Computed values

AuAsTe4 in C2/m, neutral Te self-interstitial, 36-atom simulation cell, with respect to the elemental phases by MACE-MPA-0 (machine-learned potential) -> formation energy 1.64 eV
SnSi3 in Cm, neutral Si-on-Sn antisite, 40-atom cell, Sn-rich by optPBE-vdW (remark: doubtful: it includes the strain energy of another functional's geometry) -> formation energy -0.86 eV